Calculated properties

Crystal & System & Method & Remark & d(O_ads–Hf_surf), shortest [Å] & d(O_ads–H_surf), shortest [Å] & net molecular charge in the adsorbed state (Bader partitioning) [e] \\
\hline
a-HfO₂ slab with 6.7 surface OH per nm² & trimethoxy(propyl)silane adsorbed, 1.19 nm² surface unit cell & r2SCAN+rVV10 & one patch of a glass that a learned potential made & 2.37 & 1.99 & 0.02 \\